DFT results

We ran r²SCAN shifted to the HSE06 gap on orthorhombic K1 O12 P3 Zn4 [Pccn] and found that its direct absorption onset at α = 1 μm⁻¹ is 6.52 eV, its calculated offset of the absorption onset above the band gap is 0.97 eV, its direct absorption onset at α = 10 μm⁻¹ is 7.14 eV, its α$_{direct}$ at λ = 589 nm is 0.00 per μm and its η$_{max}$ of an ideal 0.5 μm thick solar cell (direct transitions only) is 0.0 %.
When monoclinic Al1 Ca2 Nb1 O6 [C2/m] is calculated with r²SCAN shifted to the HSE06 gap, the direct absorption onset at α = 1 μm⁻¹ is 5.18 eV, the calculated offset of the absorption onset above the band gap is 0.37 eV, the direct absorption onset at α = 10 μm⁻¹ is 5.42 eV, the α$_{direct}$ at λ = 589 nm is 0.00 per μm and the η$_{max}$ of an ideal 0.5 μm thick solar cell (direct transitions only) is 0.0 %.
When Na2Fe2OSe2 [I4/mmm] is calculated with r²SCAN shifted to the HSE06 gap, the direct absorption onset at α = 1 μm⁻¹ is 3.09 eV, the calculated offset of the absorption onset above the band gap is 0.48 eV, the direct absorption onset at α = 10 μm⁻¹ is 3.18 eV, the α$_{direct}$ at λ = 589 nm is 0.00 per μm and the η$_{max}$ of an ideal 0.5 μm thick solar cell (direct transitions only) is 3.2 %.
We ran r²SCAN+rVV10 shifted to the HSE06 gap on orthorhombic rhodium hexafluoride (RhF$_{6}$) [Pnma] and found that its direct absorption onset at α = 1 μm⁻¹ is 2.83 eV, its calculated offset of the absorption onset above the band gap is 0.03 eV, its direct absorption onset at α = 10 μm⁻¹ is 2.91 eV, its α$_{direct}$ at λ = 589 nm is 0.00 per μm and its η$_{max}$ of an ideal 0.5 μm thick solar cell (direct transitions only) is 6.4 %.